Computed values

Within r2SCAN+D4, CdSb₂Br₂ in P-3m1, No. 164 is found to have an electron effective mass for density of states calculations of 0.19 m0, a minimum energy separation to the next conduction band for states near the CBM of 1.32 eV, a lightest principal electron mass of 0.20 m0, a m*_e along the heaviest axis of 0.21 m0, a vertical energy gap from the conduction band edge to the next band up of 1.44 eV and a density of states effective mass of holes m_dh of 1.50 m0.
Within r2SCAN+rVV10, In₄SnTeI₄ in I4, No. 79 is found to have an electron effective mass for density of states calculations of 0.93 m0, a lightest principal electron mass of 0.29 m0, a m*_e along the heaviest axis of 0.64 m0, a vertical energy gap from the conduction band edge to the next band up of 0.35 eV, a density of states effective mass of holes m_dh of 0.75 m0 and a hole effective mass in the lightest direction of 0.28 m0.
Zr₂N₂ICl in R3m, No. 160 was studied in r2SCAN+rVV10, where its electron effective mass for density of states calculations equals 2.87 m0, its lightest principal electron mass equals 0.56 m0, its vertical energy gap from the conduction band edge to the next band up equals 1.22 eV, its density of states effective mass of holes m_dh equals 2.17 m0, its hole effective mass in the lightest direction equals 0.46 m0 and its vertical energy spacing from the valence band edge to the next band below equals 0.00 eV.
BaZr₂SnO₆ in R3m, No. 160 was studied in r2SCAN+rVV10, where its electron effective mass for density of states calculations equals 2.08 m0, its lightest principal electron mass equals 0.94 m0, its m*_e along the heaviest axis equals 1.02 m0, its vertical energy gap from the conduction band edge to the next band up equals 0.00 eV, its density of states effective mass of holes m_dh equals 7.83 m0 and its hole effective mass in the lightest direction equals 1.18 m0.
scheelite-type BaMoO₄ was studied in DFT-r2SCAN, where its electron effective mass for density of states calculations equals 4.61 m0, its lightest principal electron mass equals 2.29 m0, its m*_e along the heaviest axis equals 22.81 m0, its vertical energy gap from the conduction band edge to the next band up equals 0.16 eV, its density of states effective mass of holes m_dh equals 9.29 m0 and its hole effective mass in the lightest direction equals 3.54 m0.
Within r2SCAN+rVV10, Mn₃SeS₂ in P6₃/mmc, No. 194 is found to have an electron effective mass for density of states calculations of 2.83 m0, a lightest principal electron mass of 0.83 m0, a m*_e along the heaviest axis of 2.86 m0, a vertical energy gap from the conduction band edge to the next band up of 0.11 eV, a density of states effective mass of holes m_dh of 0.86 m0 and a hole effective mass in the lightest direction of 0.48 m0.
LiCrTiS₄ in P2/m, No. 10 was studied in r2SCAN+rVV10, where its electron effective mass for density of states calculations equals 1.18 m0, its lightest principal electron mass equals 0.21 m0, its m*_e along the heaviest axis equals 6.48 m0, its vertical energy gap from the conduction band edge to the next band up equals 0.61 eV, its density of states effective mass of holes m_dh equals 1.35 m0 and its hole effective mass in the lightest direction equals 0.36 m0.
Within r2SCAN+rVV10, Cd₇In₂Te₁₀ in C2, No. 5 is found to have an electron effective mass for density of states calculations of 0.11 m0, a lightest principal electron mass of 0.12 m0, a m*_e along the heaviest axis of 0.13 m0, a vertical energy gap from the conduction band edge to the next band up of 1.32 eV, a density of states effective mass of holes m_dh of 1.34 m0 and a hole effective mass in the lightest direction of 0.51 m0.
Within DFT-r2SCAN, stibiotantalite (TaSbO₄) is found to have an electron effective mass for density of states calculations of 2.02 m0, a lightest principal electron mass of 0.88 m0, a m*_e along the heaviest axis of 3.44 m0, a vertical energy gap from the conduction band edge to the next band up of 0.04 eV, a density of states effective mass of holes m_dh of 6.05 m0 and a hole effective mass in the lightest direction of 2.16 m0.
pyrochlore Lu₂Sn₂O₇ was studied in DFT-r2SCAN, where its electron effective mass for density of states calculations equals 0.34 m0, its lightest principal electron mass equals 0.34 m0, its m*_e along the heaviest axis equals 0.34 m0, its vertical energy gap from the conduction band edge to the next band up equals 2.09 eV, its density of states effective mass of holes m_dh equals 4.76 m0 and its hole effective mass in the lightest direction equals 1.91 m0.
ZnSb₂O₆ in P-31m, No. 162 was studied in DFT-r2SCAN, where its electron effective mass for density of states calculations equals 0.26 m0, its lightest principal electron mass equals 0.25 m0, its m*_e along the heaviest axis equals 0.29 m0, its vertical energy gap from the conduction band edge to the next band up equals 4.07 eV, its density of states effective mass of holes m_dh equals 10.91 m0 and its hole effective mass in the lightest direction equals 1.38 m0.
RbCd₂SbBr₂ in P-4m2, No. 115 was studied in r2SCAN+rVV10, where its electron effective mass for density of states calculations equals 0.21 m0, its lightest principal electron mass equals 0.21 m0, its m*_e along the heaviest axis equals 0.27 m0, its vertical energy gap from the conduction band edge to the next band up equals 2.16 eV, its density of states effective mass of holes m_dh equals 2.98 m0 and its hole effective mass in the lightest direction equals 0.29 m0.